{"compound": "bare amorphous InGaZnO4 substrate", "system": "C atom (bonded to 3 H and Pt; one of 3 alike) of intact adsorbed Pt(MeCp)Me3, adsorbed at a surface density of 0.86 × 10¹⁴ per cm²", "method": "PBEsol ΔSCF on r2SCAN+rVV10 geometries", "remark": "its lab check passed, but had no case like this; one small patch, and a learned potential made the glass", "carbon 1s ionisation energy referred to the adsorbate-free surface's vacuum level after calibration against a single measured line [eV]": 289.99}